DFT results

* Cd2MgCl6 (No. 162), 2D form, 3 layers thick: PBE+D3(BJ) ionization energy 7.9 eV
* NbTa2C3 (No. 71), (001) facet, thickness t = 18.9 Å: DFT-PBE (remark: doubtful: it includes the strain energy of another functional's geometry) surface energy 3.3 J/m2
* MoTaS4 (No. 187): LAK density of states within about 0.4 eV of the Fermi level 0.315 states/eV per atom
* HfO2 (No. 137), (100) facet, thickness t = 8.9 Å: DFT-PBEsol ionization energy 5.1 eV
* AlGa2AsSb2 (No. 44): DFT-PBE computed smallest direct gap 0.235 eV
* AuPt (No. 123): WC (remark: doubtful) density of states within about 0.4 eV of the Fermi level 0.810 states/eV per atom
* FeCu (P4/mmm), (110) surface, 8.7 Å film: RPBE work function 4.3 eV
* 2H-PbI2, 2D form, 2 layers thick: r2SCAN+D3(BJ) mean electron mass 0.27 m_e
* Pb3Sn (No. 156): LAK density of states within about 0.4 eV of the Fermi level 0.311 states/eV per atom
* V2PAsS6 (Cm): PBE+D3(BJ) net moment 0.4 μB/atom
* Zn8S4Se3Te (No. 6): PET-OMAD-S (machine-learned potential) energy of formation -0.7 eV/atom
* InPdLu (No. 189), Sn-on-In substitution, doped with 11.1% tin: r2SCAN+SOC density of states within about 0.4 eV of the Fermi level 0.504 states/eV per atom
* Sn3Si5 (No. 1), Al-on-Si substitution (site 4 of 5), substituted fraction x = 1/20: DFT-PBEsol substitution energy -0.4 eV
* hexagonal close-packed La, (0001) facet, thickness t = 15.2 Å: r2SCAN+D3(BJ) (remark: doubtful: the average over energy may be far from the value at the Fermi level itself, and can even change the other way) density of states within about 0.2 eV of the Fermi level 2.328 states/eV per atom
* Na9Sb2P (Immm): DFT-r2SCAN (remark: doubtful: it includes the strain energy of another functional's geometry) energy of formation -0.5 eV/atom
* wurtzite BP (P63mc), (10-10) surface, 13.8 Å film: HSE06@PBE electron affinity 4.1 eV